{"formula": "diamond (carbon)", "case": "substitutional iridium impurity, Δμi = 0 for all elements, relative to the elemental phases", "xc": "HSE06 hybrid DFT", "remark": "a hybrid suits this metal reservoir poorly; not checked against measurements", "formation energy with Fermi level in mid gap [eV]": 10.85, "most stable charge with Fermi level in mid gap [e]": 1, "formation energy with Fermi level at valence band top (charge +1) [eV]": 8.20, "formation energy with Fermi level at valence band top (charge 0) [eV]": 11.39, "formation energy with Fermi level at valence band top (charge -1) [eV]": 15.66}
{"formula": "α-silicon nitride", "case": "zirconium-for-silicon substitution, Wyckoff 6c, CN = 4 (N), d_avg = 1.74 Å, μi = μi(elemental phase)", "xc": "r2SCAN with HSE06 band edges", "remark": "not converged with the cell's size; not checked against measurements", "formation energy with Fermi level in mid gap [eV]": 0.59, "most stable charge with Fermi level in mid gap [e]": 0.00}
{"formula": "zinc-blende indium antimonide", "case": "boron-for-indium substitution, Δμi = 0 for all elements, relative to the elemental phases", "xc": "HSE06 hybrid DFT", "remark": "an unsure finite-size correction; not checked against measurements", "formation energy with Fermi level in mid gap [eV]": 2.33, "most stable charge with Fermi level in mid gap [e]": 0.00, "formation energy with Fermi level at valence band top (charge 0) [eV]": 2.33}
{"formula": "ordered Ge₀.₂₅Si₀.₇₅", "sg": "P4̄m2", "case": "iron-for-silicon substitution, at the 2g position of the ordered alloy, a site surrounded by 2 Si and 2 Ge atoms at 2.38 Å on average, with chemical potentials set to their elemental values", "xc": "rev-vdW-DF2 with HSE06 band edges", "remark": "not checked against measurements", "formation energy with Fermi level in mid gap [eV]": 2.50, "most stable charge with Fermi level in mid gap [e]": 0.00}
{"formula": "B20 ruthenium monosilicide", "case": "zinc in an interstitial position, Δμi = 0 for all elements, relative to the elemental phases", "xc": "HSE06 hybrid DFT", "remark": "an unsure finite-size correction; a lower state may be missing; not checked against measurements", "formation energy with Fermi level in mid gap [eV]": 4.88, "most stable charge with Fermi level in mid gap [e]": 1, "formation energy with Fermi level at valence band top (charge +2) [eV]": 4.13, "formation energy with Fermi level at valence band top (charge +1) [eV]": 4.50, "formation energy with Fermi level at valence band top (charge 0) [eV]": 4.95}
{"formula": "GaAl7N8", "sg": "Cm", "case": "Bi on Ga's site, an ordered alloy, with the pure elements as reservoirs", "xc": "rev-vdW-DF2 with HSE06 band edges", "remark": "not checked against measurements", "formation energy with Fermi level in mid gap [eV]": 5.50, "most stable charge with Fermi level in mid gap [e]": 0.00}
{"formula": "t-tellurium", "case": "chromium in an interstitial position, Δμi = 0 for all elements, relative to the elemental phases", "xc": "HSE06 hybrid DFT", "remark": "an unsure finite-size correction; a lower state may be missing; a hybrid suits this metal reservoir poorly; not checked against measurements", "formation energy with Fermi level in mid gap [eV]": 0.41, "most stable charge with Fermi level in mid gap [e]": 1, "formation energy with Fermi level at valence band top (charge +2) [eV]": -0.08, "formation energy with Fermi level at valence band top (charge +1) [eV]": 0.05, "formation energy with Fermi level at valence band top (charge 0) [eV]": 0.65}
{"formula": "arsenic triselenide", "sg": "C2/m", "case": "indium-for-arsenic substitution, Wyckoff letter i, multiplicity 4, first shell of 6 Se, mean neighbour distance 2.68 Å, atoms exchanged with the pure elements", "xc": "rev-vdW-DF2 with HSE06 band edges", "remark": "not checked against measurements", "formation energy with Fermi level in mid gap [eV]": -0.79, "most stable charge with Fermi level in mid gap [e]": 0.00}